MnIn2 (space group #123)
functional: r²SCAN
density: 6.97 g/cm³
cohesive energy: 2.73 eV/atom
states at Fermi level: 0.332 per eV per atom

LiBa2AlO4 (space group #4)
functional: r²SCAN
density: 5.05 g/cm³
cohesive energy: 5.47 eV/atom

Pt10As3Te17 (space group #2), (001) slab
functional: RPBE
adsorption energy of H by RPBE: 0.06 eV

KNaMgSnSe4 (space group #112)
functional: HSE
calculated band gap: 2.8 eV

Pt7Al (space group P4/mbm), (102) surface
functional: r²SCAN
remark: on (102), O next to Al, H to Pt
barrier to splitting adsorbed H2O in r2SCAN: 0.50 eV
transition-state energy for splitting H2O in r2SCAN: -0.3 eV
energy of H2O's fragments side by side in r2SCAN: -0.97 eV

HgPdO2 (space group #14)
functional: r2SCAN+rVV10
net magnetic moment: 0.0 μB per atom

Ti3Au2B4 (space group P-3m1)
functional: r²SCAN
net magnetic moment: 0.0 μB per atom

HfNiAl (space group #74)
functional: r²SCAN
formation energy: -0.6 eV per atom

langasite-type Sr3Ga2Ge4O14
functional: r²SCAN
bulk modulus: 116 GPa

Ta3ZnN (space group #63), (130) slab
functional: r²SCAN
remark: on (130), with the saddle 0.48 eV below the gas
barrier to splitting gaseous H2O in r2SCAN: 0.00 eV

Mg2P2Se6 (space group R-3)
functional: r2SCAN+rVV10
net magnetic moment: 0.0 μB per atom

Cr3B2 (space group #65), (041) slab, no spin
functional: r²SCAN
surface energy: 3.4 J/m²

CaMgAl2Si2N6 (space group #7)
functional: r²SCAN
calculated band gap: 3.6 eV

Sr2Ca5Cd2Se3S6 (space group P-3m1)
functional: r2SCAN+rVV10
density: 3.95 g/cm³
energy above competing phases: 33 meV/atom
cohesive energy: 4.51 eV/atom

HgTi3S4 (space group #3)
functional: r²SCAN
largest atomic moment: 0.87 μB
magnetisation: 0.02 T
size of the spin polarisation at Fermi level: 4 %

Ba2LaIn4B4N4 (space group #187)
functional: r²SCAN
calculated band gap: 0.0 eV

InAlI3 (space group #14), (100) slab
functional: r²SCAN
surface energy: 0.1 J/m²

Ni2Zn3Ge (space group #227)
functional: r2SCAN+rVV10
net magnetic moment: 0.0 μB per atom

BaAuH (space group #129), (103) slab
functional: r²SCAN
surface energy: 0.5 J/m²

WAs2S2 (space group Pc)
functional: r2SCAN+rVV10
volume: 21 Å³ per atom

Pb2ZrTiO6 (space group I4mm), (100) surface
functional: r²SCAN
surface energy: 1.0 J/m²

Ba3Sc2Te2O12 (space group #115), (103) slab
functional: r²SCAN
surface energy: 1.2 J/m²

stillwellite-type BaBPO5
functional: r²SCAN
density: 4.18 g/cm³
energy above competing phases: -24 meV/atom
cohesive energy: 6.13 eV/atom

Ti4C2Bi3 (space group #71)
functional: r2SCAN+rVV10
density: 7.81 g/cm³
energy above competing phases: 95 meV/atom
cohesive energy: 5.25 eV/atom
states at Fermi level: 0.49 per eV per atom

MoCoGa (space group #216)
functional: r²SCAN
density: 8.58 g/cm³
energy above competing phases: 86 meV/atom
cohesive energy: 4.48 eV/atom

Si2O(BO3)2 (space group #148)
functional: r²SCAN
volume: 13 Å³ per atom

CsPt2Ga (space group #122)
functional: r2SCAN+rVV10
net magnetic moment: 0.0 μB per atom

Zn2(NH2)F3 (space group #11)
functional: derived from HSE06, and from the study of self-trapping (r2SCAN+rVV10, with the carrier's self-interaction removed), with any spin-orbit correction
calculated band gap, with any spin-orbit shift, less the depth of the self-trapped hole's level: 2.39 eV

Cs12Ag5BiCuV5Te24 (space group #1), (031) slab
functional: r2SCAN+rVV10
surface energy: 0.2 J/m²

ScZr8O9 (space group #174)
functional: r²SCAN
formation energy: -2.9 eV per atom

InSi32Sb8 (space group #166)
functional: r²SCAN
shear modulus: 22 GPa
Young's modulus: 55 GPa

LaZr35 (space group #187), dilute La impurity
functional: r²SCAN
heat of solution of the dopant: 0.77 eV
heat of solution of the dopant at saturation: 0.77 eV
change of volume by one atom of the dopant: 8.5 Å³
binding energy of the dopant with a vacancy: 0.69 eV